formula  space group  case  functional  remark  result
Zr4WCr  P4/mmm  on the lattice of Ta4WCr  HSE06 hybrid DFT  doubtful  net magnetization 0.33 Bohr magnetons per atom
Ba2ZnCd  Fm-3m  -  MS1  -  volume 36.3 Å³ per atom